Crystal	Symmetry	Case	Theory	Remark	Result
monoclinic hafnium oxide	-	Ta_Hf–Al_Hf center, in its lowest form at each charge	HSE06	the supercell may bias an open shell's anisotropy; its two charges lie on unlike sites or axes; not checked against measurements	defect level E(0/-1) − Ev, hydrostatic strain with ΔV/V₀ = -1.5% 4.913 eV; defect level E(0/-1) − Ev, hydrostatic strain with ΔV/V₀ = +1.5% 4.822 eV; defect level E(0/-1) − Ev, (001) biaxial strain of -2% 4.977 eV; defect level E(0/-1) − Ev, (001) biaxial strain of +2% 4.801 eV; thermodynamic transition level ε(0/-1) relative to the valence band maximum, uniaxial stress along [100] giving -1% strain 4.914 eV; thermodynamic transition level ε(0/-1) relative to the valence band maximum, uniaxial stress along [100] giving +1% strain 4.803 eV
beta-gallium oxide	No. 12	S_O–Be_Ga center, in its lowest form at each charge	HSE06	its two charges lie on unlike sites or axes; not checked against measurements	defect level E(+3/+1) − Ev, hydrostatic strain with ΔV/V₀ = -1.5% 1.729 eV; defect level E(+3/+1) − Ev, hydrostatic strain with ΔV/V₀ = +1.5% 1.885 eV; defect level E(+3/+1) − Ev, (001) biaxial strain of -2% 1.769 eV; defect level E(+3/+1) − Ev, (001) biaxial strain of +2% 1.764 eV; thermodynamic transition level ε(+3/+1) relative to the valence band maximum, uniaxial stress along [100] giving -1% strain 1.825 eV; thermodynamic transition level ε(+3/+1) relative to the valence band maximum, uniaxial stress along [100] giving +1% strain 1.788 eV
AlN (aluminum nitride)	-	Zn_Al–Hf_Al center, in its lowest form at each charge	HSE06	its two charges lie on unlike sites or axes; not checked against measurements	defect level E(0/-1) − Ev, hydrostatic strain with ΔV/V₀ = -1.5% 5.399 eV; defect level E(0/-1) − Ev, hydrostatic strain with ΔV/V₀ = +1.5% 5.330 eV; defect level E(0/-1) − Ev, (001) biaxial strain of -2% 5.567 eV; defect level E(0/-1) − Ev, (001) biaxial strain of +2% 5.131 eV; (0/-1) charge transition level above the VBM at -1% strain under uniaxial stress along [100], most favorable defect orientation 5.409 eV; (0/-1) charge transition level above the VBM at +1% strain under uniaxial stress along [100], most favorable defect orientation 5.323 eV
4H-SiC	P63mc	Cl on C's site next to interstitial N, in its lowest form at each charge	HSE06	its two charges lie on unlike sites or axes; a charge isn't stable at this strain; not checked against measurements	defect level E(0/-1) − Ev, hydrostatic strain with ΔV/V₀ = -1.5% 3.444 eV; defect level E(0/-1) − Ev, hydrostatic strain with ΔV/V₀ = +1.5% 3.405 eV; defect level E(0/-1) − Ev, (001) biaxial strain of -2% 4.287 eV; (0/-1) charge transition level above the VBM at -1% strain under uniaxial stress along [100], most favorable defect orientation 3.331 eV; (0/-1) charge transition level above the VBM at +1% strain under uniaxial stress along [100], most favorable defect orientation 3.099 eV